First-principles data

1. orthorhombic U$_{3}$O$_{7}$F (Amm2, orthorhombic): r²SCAN+U average QTAIM charge of U 2.94 e, average QTAIM charge of O -1.15 e, average QTAIM charge of F -0.77 e
2. cubic BaPd$_{4}$F$_{12}$ (Im$\bar{3}$m, cubic): r2SCAN E$_{f}$ -1.90 eV atom⁻¹
3. orthorhombic SrAuCd (Pnma, orthorhombic): r2SCAN optical dielectric constant (real part, 633 nm) -6.9, imaginary part of the dielectric function at 633 nm 16
4. monoclinic Rb$_{3}$NaAu$_{2}$Sb$_{2}$ (Pm, monoclinic): HSE06 computed direct gap E$_{g}$^dir 1.35 eV, computed E$_{gap}$ with SO coupling 1.22 eV, computed smallest same-k valence-to-conduction gap with SOC 1.30 eV
5. orthorhombic Ca$_{3}$C$_{3}$Cl$_{2}$ (Cmcm, orthorhombic): r2SCAN n(C 2p) per atom summed over filled states 3.6, n(Cl 3p) per atom summed over filled states 5.8, occupied Cl 3p band centre relative to the VBM -4.92 eV
6. tetragonal uranium diantimonide (P4/nmm, tetragonal): r²SCAN+rVV10 ρλ along the worst axis 99.0 ×10⁻¹⁶ Ω m²
7. orthorhombic Sc$_{3}$Mg (Immm, orthorhombic): r2SCAN CIELAB lightness 81, a* -3, CIE 1976 b* coordinate 8, chroma (C*$_{ab}$) 9
8. hexagonal Sr$_{3}$AuAl$_{3}$Si$_{2}$ (P$\bar{6}$2m, hexagonal): r2SCAN optical dielectric constant (real part, 633 nm) 6.5, imaginary part of the dielectric function at 633 nm 29
9. monoclinic V$_{2}$Fe$_{3}$Co$_{4}$ (C2/m, monoclinic): r2SCAN cell volume per atom 11.7 A^3/atom
10. tetragonal LaPdGa$_{5}$ (P4/mmm, tetragonal): r2SCAN optical dielectric constant (real part, 633 nm) -11, imaginary part of the dielectric function at 633 nm 32
11. monoclinic RbPbHgBr$_{5}$ (C2/c, monoclinic): r²SCAN+rVV10 cell volume per atom 37.4 A^3/atom
12. hexagonal MgMnAl$_{9}$ (P6$_{3}$/mmc, hexagonal): r2SCAN E$_{f}$ 0.06 eV atom⁻¹
13. orthorhombic Nb$_{2}$IrGa (Pmmm, orthorhombic): r2SCAN elastic stiffness constant C$_{11}$ 410 GPa, elastic stiffness constant C$_{12}$ 141 GPa, elastic stiffness constant C$_{13}$ 93.1 GPa, elastic stiffness constant C$_{22}$ 335 GPa, elastic stiffness constant C$_{23}$ 191 GPa, elastic stiffness constant C$_{33}$ 325 GPa
14. rhombohedral K$_{2}$Pb(SeO$_{3}$)$_{2}$ (R$\bar{3}$m, rhombohedral): r²SCAN shifted to the HSE06 gap + spin-orbit coupling long-wavelength refractive index 1.85, ε$_{inf}$ 3.43, RI at 589 nm 1.90, birefringence Δn at long wavelengths 0.122, birefringence Δn at 589 nm 0.133, Abbe number 25
15. tetragonal Ca$_{3}$ZrZn$_{4}$ (P4/mmm, tetragonal): r2SCAN ρλ along the worst axis 35.0 ×10⁻¹⁶ Ω m²
16. MgZn2Al (P4/mmm): r2SCAN minimum Mg–Zn interatomic distance 2.82 Å, minimum Zn–Al interatomic distance 2.82 Å
17. Rh2ZrSn (Pmmn): r2SCAN minimum Rh–Sn interatomic distance 2.76 Å, minimum Rh–Zr interatomic distance 2.76 Å
18. monoclinic Ga$_{2}$Te$_{2}$Se (Cc, monoclinic): r²SCAN+rVV10 electron m* at 17° relative to the a–b plane normal 0.21 m_e, m$_{e}$* (17° from [100]) 0.24 m_e, electron effective mass along b 0.34 m_e
19. Ca2MnIr4Ga3 (P-4m2): r2SCAN largest local spin moment inside an integration sphere 3.65 μ_B
20. rhombohedral Sc$_{4}$OsCu$_{2}$Ga (R$\bar{3}$m, rhombohedral): r2SCAN Fermi-level DOS projected onto Sc 3d orbitals (per eV per Sc atom) 0.63, Fermi-level DOS projected onto Os 5d orbitals (per eV per Os atom) 0.25, Fermi-level DOS projected onto Cu 3d orbitals (per eV per Cu atom) 0.14, Fermi-level DOS projected onto Ga 4s orbitals (per eV per Ga atom) 0.019, Fermi-level DOS projected onto Ga 4p orbitals (per eV per Ga atom) 0.28
21. monoclinic Nb$_{6}$Mo$_{3}$Fe (P2$_{1}$/m, monoclinic): r2SCAN Fermi-level DOS projected onto Nb 4d orbitals (per eV per Nb atom) 0.58, Fermi-level DOS projected onto Mo 4d orbitals (per eV per Mo atom) 0.57, Fermi-level DOS projected onto Fe 3d orbitals (per eV per Fe atom) 0.76
22. monoclinic Ca$_{2}$FeSi$_{2}$ (C2/m, monoclinic): r2SCAN EFG V$_{zz}$ (Fe) 1.51 ×10²¹ V/m², iron electric field gradient (EFG) asymmetry parameter 0.71
23. triclinic CoV$_{3}$O$_{8}$ (P1, triclinic): r²SCAN+U average Bader volume of Co 11.9 Å³, average Bader volume of V 8.1 Å³, average Bader volume of O 19.1 Å³
24. monoclinic TbScGe$_{2}$O$_{7}$ (C2, monoclinic): r2SCAN E$_{f}$ -2.81 eV atom⁻¹
25. triclinic PdV$_{3}$S$_{6}$ (P$\bar{1}$, triclinic): r2SCAN incompressibility 65 GPa
26. Cs3LaSm2Te6 (C2/m): r²SCAN+rVV10 minimum Sm–Te interatomic distance 3.16 Å, minimum La–Te interatomic distance 3.23 Å, minimum Cs–Te interatomic distance 3.76 Å
27. MgRuGe (P4/nmm): r2SCAN incompressibility 105 GPa
28. orthorhombic PdSnTe (Pca2$_{1}$, orthorhombic): r2SCAN n(Te 5s) per atom summed over filled states 1.8, mean energy of the filled tellurium 5s states measured from the Fermi level -11.38 eV, n(Te 5p) per atom summed over filled states 4.2, mean energy of the filled tellurium 5p states measured from the Fermi level -2.98 eV
29. monoclinic NH$_{4}$VP$_{2}$O$_{7}$ (P2$_{1}$/c, monoclinic): r²SCAN+U B/G 1.42, longitudinal sound velocity 6.49 km s⁻¹, shear-wave speed c$_{s}$ 3.91 km s⁻¹, average speed of sound 4.32 km s⁻¹, Debye temperature (Θ$_{D}$) 597 K, minimum lattice thermal conductivity 1.7 W/m-K
30. triclinic BaCu$_{2}$SnSe$_{3}$S (P1, triclinic): r²SCAN+rVV10 elastic stiffness constant C$_{45}$ 0.6 GPa, elastic stiffness constant C$_{46}$ 3.5 GPa, elastic stiffness constant C$_{56}$ 4.6 GPa
31. orthorhombic Sr$_{2}$Pd$_{2}$Zn (Immm, orthorhombic): r2SCAN E$_{f}$ -0.61 eV atom⁻¹
32. BaSrNiRh (R3m): r²SCAN+rVV10 volume-normalized absorption cross section of a small nanosphere in water (400–700 nm) 20 μm²/μm³, volume-normalized absorption cross section of a small nanosphere in water (700–1350 nm) 6.5 μm²/μm³